Computed values

We ran MACE-MPA-0 (machine-learned potential) on BaPdNiAl intermetallic [R3m] and found that its ΔEf is -0.50 eV/atom.

When AlGa3P2As2 [P3m1] (uniaxially strained by +0.8% along [1-100]) is calculated with DFT (r2SCAN) (remark: without LO-TO splitting), the highest-frequency Γ mode without LO–TO splitting is 420 1/cm.

We ran r2SCAN+rVV10 on Ti2SSeTe2 [P3m1] (-1.2% biaxial strain parallel to (0001)) (remark: without LO-TO splitting) and found that its highest-frequency Γ mode without LO–TO splitting is 351 1/cm.

When molybdenum monophosphide [Cmcm] is calculated with HISS, the density of states N(E) averaged over approximately EF ± 0.2 eV is 0.398 states/eV per atom and the avg. Fermi velocity vF is 6.659 10⁵ m/s.

When CoNiW2P4 [P-3m1] is calculated with DFT (PBEsol), the frequency of the lowest Γ-point optical mode (negative values denote imaginary frequencies) is 100.8 1/cm.

When ZnMg5S2Se2Te2 [P1] is calculated with DFT (PBEsol), the directionally averaged hole effective mass (harmonic mean) is 0.666 m0, the Hill shear modulus is 16.13 GPa, the Young's modulus E in the Hill approximation is 43.52 GPa, the ω_max(Γ) of the simulation cell is 335.0 1/cm, the enthalpy of mixing ΔH_mix from the Cm end members Zn3SSeTe and Mg3SSeTe is 15.29 meV per atom and the isotropic Poisson ratio (VRH) is 0.349.

When Zn3LaAl8 intermetallic [P3m1] is calculated with DFT (PBEsol), the ΔEf is 0.03 eV/atom.

We ran hybrid DFT (HSE06) on scandium indium bismuth oxide (ScInBiO2) [I4mm] (-1.2% biaxial strain parallel to (001)) and found that its V/N is 18.0 A^3/atom.